Simulation summary

Crystal & Space group & System & experiment & Theory & Remark & Calculated band gap [eV] \\
\hline
titanium germanide (Ti₆Ge) & P6̄m2 & - & - & DFT (r2SCAN) & - & 0.00 \\
bismuth aluminum oxide (BiAlO₄) & I4₁md & - & - & hybrid DFT (HSE06) & - & 1.36 \\
rhodium zirconium oxide (Rh₂ZrO₅) & C2/c & - & - & DFT (r2SCAN) & - & 0.99 \\
Mo₃Mn₂Ru₄Zn₂Al & I4/mmm & - & - & DFT (r2SCAN) & - & 0.00 \\
thallium(I) sulfide (Tl₂S) & P3̄m1 & - & Tl2S (R-3): band gap 1.2 eV & hybrid DFT (HSE06) & - & 0.00 \\
Rb₃OI & Pm3̄m & - & - & hybrid DFT (HSE06) & - & 1.71 \\
La₂SbO₅ & Pc & - & - & r²SCAN+rVV10 & - & 2.67 \\
Ca2Pd(PO4)2 & C2/m & - & - & hybrid DFT (HSE06) & - & 3.68 \\
Ba2Sr4ReTc5O18 & I4/mmm & - & - & hybrid DFT (HSE06) & - & 1.80 \\
molybdenum iron aluminum silicide (MoFe₃Al₆Si₂) & P4/nmm & - & - & DFT (r2SCAN) & - & 0.00 \\
Li₆Ni₂MnSc₂VMo₄O₁₆ & P222 & - & - & r²SCAN+U & - & 1.76 \\
titanium tungsten oxide (TiWO₄) & C2/m & - & - & hybrid DFT (HSE06) & without spin-orbit coupling & 0.00 \\
CrHfNSe2 & P-3m1 & - & - & r²SCAN+rVV10 & - & 0.43 \\
manganese carbide (Mn₂C) & Pnnm & - & - & r²SCAN+rVV10 & - & 0.00 \\
lanthanum molybdenum sulfide (La₃MoS₆) & P2/m & - & - & r²SCAN+rVV10 & - & 0.26 \\
Fe₄AlGeO₈ & P2₁ & - & - & hybrid DFT (HSE06) & - & 1.19 \\
Li₆MgNiCr₆O₁₄ & R3̄ & - & - & r²SCAN+U & - & 3.36 \\
manganese aluminum oxide (MnAl₄O₈) & P2₁/c & - & - & hybrid DFT (HSE06) & - & 3.04 \\
iron scandium oxide (Fe₃Sc₅O₁₂) & P31m & - & - & hybrid DFT (HSE06) & - & 3.05 \\
MnPt2B & R3m & - & - & DFT (r2SCAN) & - & 0.00 \\
Li₂₄Zr₆O₁₉(O₂)₅ & Cm & - & - & hybrid DFT (HSE06) & - & 4.78 \\
indium nitrate (In(NO₃)₃) & R3̄c & start: r²SCAN & - & GW (G0W0 from r²SCAN) & - & 7.19 \\
NaLi3Sr2S4 & P3m1 & - & - & hybrid DFT (HSE06) & - & 3.91 \\
vanadium chromium gallium nitride (V₂Cr₄Ga₃N₃) & Cmcm & - & - & DFT (r2SCAN) & - & 0.00 \\
barium lead zirconium oxide (BaPbZr₂O₆) & R3 & - & - & DFT (r2SCAN) & - & 4.05 \\
SrPt2 & Fd-3m & - & band gap 0 eV (C15, a metal, no gap) & DFT (r2SCAN) & - & 0.00 \\
Fe₂SBr₂ & C2 & - & - & DFT (r2SCAN) & - & 1.04 \\
MnN2 & Pa-3 & - & - & hybrid DFT (HSE06) & - & 0.00 \\
zirconium niobium tin silicide (Zr₃Nb₂Sn₂Si) & Cmcm & - & - & DFT (r2SCAN) & - & 0.00 \\
Cr3TiTe6 & P-31m & - & - & SCAN & - & 0.00 \\
cubic SrF2 & Fm-3m & - & - & hybrid DFT (HSE06) & - & 9.10 \\
GaAsSe & Pm & - & - & hybrid DFT (HSE06) & - & 1.63 \\